At the HSE06 on r2SCAN geometries level, an O atom (bonded to 2 In and 1 Zn; 3.12 Å from the defect) at an O vacancy holding two H (charge +2; as one H on metal and a hydroxyl; the missing O was bonded to 4 In; nearest metals In at 2.1 Å, In at 2.3 Å, In at 2.3 Å, In at 2.6 Å and Ga at 3.5 Å) in amorphous indium gallium zinc oxide with an atomic ratio of In:Ga:Zn = 3:1:2 (remark: such values missed their lab check; a learned potential made the glass) shows a ¹⁷O quadrupole coupling constant (C_Q) of 4.91 MHz. At the rev-vdW-DF2 level, Zr_1 on monolayer MoSe$_2$ (remark: the same calculation in r2SCAN+rVV10 missed its lab check on barriers; a closer site of lower spin may have been missed; the adatom is metastable, as it's lower once it enters or rearranges the surface) shows an E$_d$ (hopping, easiest direction) of 0.591 eV.